Simulation summary

When tin-doped HfO₂, antipolar orthorhombic phase (Pbca), dopant concentration 3.12% of cation sites (fully relaxed, single Hf₃₁SnO₆₄ SQS) is calculated with r2SCAN+rVV10, the average Bader charge of Sn is 2.61 e, the average Bader charge of Hf is 2.73 e and the average Bader charge of O is -1.36 e.